Computed values

Within r2SCAN+rVV10, Ba3CeSe7 in Imm2 is found to have a lattice thermal conductivity along a at 300 K by the Boltzmann equation in r2SCAN of 1.65 W/(m K), a lattice thermal conductivity along b at 300 K by the Boltzmann equation in r2SCAN of 1.30 W/(m K), a lattice thermal conductivity along c at 300 K by the Boltzmann equation in r2SCAN of 1.13 W/(m K), a free path beyond which half of the heat is carried at 300 K by the Boltzmann equation in r2SCAN of 20.8 nm, a mean lattice thermal conductivity with one isotope of each element at 300 K by the Boltzmann equation in r2SCAN of 1.37 W/(m K) and a share of the heat-carrying phonons' scattering that is by four-phonon collisions at 300 K by the Boltzmann equation in r2SCAN of 7.7 %.

Within r2SCAN+rVV10, BeHgTe2 in #122 is found to have a lattice thermal conductivity along a at 300 K by the Boltzmann equation in r2SCAN of 1.75 W/(m K), a lattice thermal conductivity along b at 300 K by the Boltzmann equation in r2SCAN of 1.75 W/(m K), a lattice thermal conductivity along c at 300 K by the Boltzmann equation in r2SCAN of 1.57 W/(m K), a free path beyond which half of the heat is carried at 300 K by the Boltzmann equation in r2SCAN of 114.1 nm, a mean lattice thermal conductivity with one isotope of each element at 300 K by the Boltzmann equation in r2SCAN of 1.70 W/(m K) and a share of the heat-carrying phonons' scattering that is by four-phonon collisions at 300 K by the Boltzmann equation in r2SCAN of 24.2 %.

Within r²SCAN, alpha-trizinc diphosphate is found to have a lattice thermal conductivity along a at 300 K by the Boltzmann equation in r2SCAN of 2.57 W/(m K), a lattice thermal conductivity along b at 300 K by the Boltzmann equation in r2SCAN of 2.55 W/(m K), a lattice thermal conductivity along c at 300 K by the Boltzmann equation in r2SCAN of 1.87 W/(m K), a free path beyond which half of the heat is carried at 300 K by the Boltzmann equation in r2SCAN of 19.3 nm, a mean lattice thermal conductivity with one isotope of each element at 300 K by the Boltzmann equation in r2SCAN of 2.29 W/(m K) and a share of the heat-carrying phonons' scattering that is by four-phonon collisions at 300 K by the Boltzmann equation in r2SCAN of 24.6 %.

MgTe in F-43m was studied in r2SCAN+rVV10, where its lattice thermal conductivity along a at 300 K by the Boltzmann equation in r2SCAN equals 15.29 W/(m K), its lattice thermal conductivity along b at 300 K by the Boltzmann equation in r2SCAN equals 15.29 W/(m K), its lattice thermal conductivity along c at 300 K by the Boltzmann equation in r2SCAN equals 15.29 W/(m K), its free path beyond which half of the heat is carried at 300 K by the Boltzmann equation in r2SCAN equals 122.8 nm, its mean lattice thermal conductivity with one isotope of each element at 300 K by the Boltzmann equation in r2SCAN equals 16.04 W/(m K) and its share of the heat-carrying phonons' scattering that is by four-phonon collisions at 300 K by the Boltzmann equation in r2SCAN equals 18.0 %.